According to r2SCAN shifted to the HSE06 gap, SrCu(OH)4·H2O (P2/c, monoclinic) has an optical absorption edge at 1 μm⁻¹ (direct transitions only) of 4.36 eV, a theoretical optical absorption onset relative to Eg of 0.05 eV, an optical absorption edge at 10 μm⁻¹ (direct transitions only) of 6.14 eV, an optical absorption coefficient for vertical transitions at a wavelength of 589 nm of 0.00 per μm and an ideal PCE at 0.5 μm absorber thickness (direct transitions only) of 0.0 %.
According to r2SCAN+U, MgCoRuO6 (P-31c, trigonal) has a maximum ρλ over the transport axes of 138 ×10⁻¹⁶ Ω m² and a current spin polarization of 100 %.